{"compound": "Rb3Ga10Sb7", "space_group": "I4_1md, tetragonal", "method": "r2SCAN+rVV10", "net magnetization [μB/atom]": 0.0}